DFT results

| Crystal | Space group | Case | Theory | net magnetization [Bohr magnetons per atom] | observed |
|---|---|---|---|---|---|
| monoclinic SrVAs2 | P21/c | - | vdW-DF-cx | 0.25 | - |
| hexagonal PbVS3 | P63/mmc | - | r²SCAN+rVV10 | 0.15 | - |
| cubic perovskite FeBiO3 | - | - | DFT-r2SCAN | 0.81 | FeBiO3 (perovskite): saturation moment per atom 0.01 μB (in a saturating field, 5 K, weak ferromagnetism of canted antiferromagnet, epitaxial film, SQUID magnetometry) |
| Co2RhNiP2 | P-62m | - | DFT-r2SCAN | 0.26 | - |
| trigonal VSSe | P-3m1 | - | vdW-DF-cx | 0.20 | - |
| tetragonal Fe2CoMn2 | I4mm | - | DFT-PBEsol | 1.88 | - |
| orthorhombic MnCoNi2 | Pmmm | - | LDA (VWN) | 0.00 | - |
| Sr2MnVO6 | P4/mmm | on the lattice of Ca2MnVO6 | DFT-PBE | 0.27 | - |